Computed values

Task: estimate the PBEsol result for the calcium gold carbide Ca2AuC [#63].
Answer: formation energy per atom 0.1 eV/atom

Task: estimate the r2SCAN result for Zr3Pt2NiSi3 [Imm2].
Answer: formation energy per atom -1.0 eV/atom

Task: estimate the MACE-MPA-0 (machine-learned potential) result for the yttrium silicide YSi3 [#221].
Answer: formation energy per atom -0.2 eV/atom

Q: What does PBEsol give for the magnesium vanadium oxide MgVO3 [#63]?
A: The formation energy per atom is -2.6 eV/atom.

Q: What does LDA give for LaCo12B6 [R-3m] (remark: doubtful: it includes the strain energy of another functional's geometry)?
A: The formation energy per atom is -0.4 eV/atom.

Q: What does r2SCAN give for intermetallic Y2Zn2In [#127]?
A: The formation energy per atom is -0.5 eV/atom.

Task: estimate the HSE06 result for the yttrium tin tungsten sulfide Y4SnWS2 [#10].
Answer: formation energy per atom -0.9 eV/atom

Q: What does HSE06 give for the strontium tantalum titanium oxide Sr3Ta2TiO9 [#164]?
A: The formation energy per atom is -3.1 eV/atom.

Task: estimate the WC result for the mercury zinc telluride HgZn6Te7 [#160] (remark: doubtful: it includes the strain energy of another functional's geometry).
Answer: formation energy per atom -0.2 eV/atom

Task: estimate the r2SCAN result for intermetallic V2Co [#164] (remark: doubtful).
Answer: formation energy per atom -0.1 eV/atom

Task: estimate the SevenNet-l3i5 (machine-learned potential) result for Au3Ag4Pd2In3 [P3m1].
Answer: formation energy per atom -0.1 eV/atom

Q: What does WC give for Pb2Mg2SeTe3 [#115] (remark: doubtful: it includes the strain energy of another functional's geometry)?
A: The formation energy per atom is -0.5 eV/atom.

Task: estimate the BEEF-vdW result for the lanthanum platinum arsenide LaPtAs [#109].
Answer: formation energy per atom -1.3 eV/atom

Task: estimate the GAM result for intermetallic TiTa2NiAl8 [#69] (Fmmm order with 80% unlike pairs) (remark: doubtful: it includes the strain energy of another functional's geometry).
Answer: formation energy per atom -0.3 eV/atom

Q: What does r2SCAN give for the aluminum tin oxide AlSnO3 [#162]?
A: The formation energy per atom is -2.4 eV/atom.

Q: What does PBEsol give for intermetallic Co2RhAl4 [#166]?
A: The formation energy per atom is -0.6 eV/atom.

Task: estimate the TM result for InSH [#187].
Answer: formation energy per atom 0.0 eV/atom

Q: What does PBEsol give for Sr2AlGaSn2H2 [P3m1]?
A: The formation energy per atom is -0.5 eV/atom.

Task: estimate the PBEsol result for C8O4Te2 [#58] (remark: doubtful: it includes the strain energy of another functional's geometry).
Answer: formation energy per atom 0.1 eV/atom

Task: estimate the RPA@r2SCAN result for intermetallic TaCoNiAl [#216].
Answer: formation energy per atom -0.4 eV/atom

Task: estimate the TM result for Ti5S4Se6 [#12] (C2/m order with 23% unlike pairs) (remark: doubtful: it includes the strain energy of another functional's geometry).
Answer: formation energy per atom -1.3 eV/atom

Q: What does vdW-DF-C09 give for the cesium potassium palladium silicide CsKPdSi2 [#187]?
A: The formation energy per atom is 0.0 eV/atom.

Task: estimate the PET-OMat-S (machine-learned potential) result for GdRu2GeC [#63].
Answer: formation energy per atom -0.5 eV/atom

Task: estimate the PBEsol result for BSiSbN4 [R3].
Answer: formation energy per atom -0.4 eV/atom